Simulation summary

Q: What does optB88-vdW//r2SCAN+rVV10 give for tetrakis(tert-butoxo)hafnium adsorbed on clean amorphous HfO2 (1.19 nm² cell) (remark: not checked against measurements; crowded by its periodic images; one patch of a glass that a learned potential made)?
A: The E_ads of the molecule (negative = bound) is -3.67 eV.

Q: What does rev-vdW-DF2//r2SCAN+rVV10 give for tricarbonyl(trimethylenemethane)ruthenium adsorbed on a full inhibitor layer of methanesulfonic acid (bound by MeSO3H → CH3SO3* + ½ H2; 5.6 per nm²) on clean TiN(100) (1.78 nm² cell) (remark: not checked against measurements; its electronic state is in doubt)?
A: The E_ads of the molecule (negative = bound) is -0.33 eV.